W on Ga's site with added H near the interface of amorphous Al2O3 on β-Ga2O3(-201), distance into β-Ga₂O₃ from interface 1: 7.0 Å by DFT (r2SCAN) (remark: one site in one model; the passivant doesn't stay bonded at the defect; not checked against measurements) -> binding energy (positive if bound) relative to interstitial H 4.3 Å into the β-Ga2O3 (Fermi level at mid-gap of β-Ga2O3) -0.78 eV